First-principles data

Q: What does optB88-vdW//rev-vdW-DF2 give for CH₃O* → CH₃* + O* on the Si-terminated C54-TiSi₂(111) surface (remark: the same calculation in rev-vdW-DF2 missed its lab check)?
A: The barrier height from the adsorbed reactant to the transition state is 1.37 eV.